Task: estimate the RPBE result for interstitial O in a bcc Mo Σ27 (1 -4 1)/(-11 -4 5) asymmetric GB with 35.4° misorientation (number 36 of 87 candidate sites, most stable first, ranked by a machine-learned force field, solute areal density 0.79 nm⁻²) (remark: not checked against measurements).
Answer: segregation energy from its most stable site in bulk Mo (negative if bound) -1.47 eV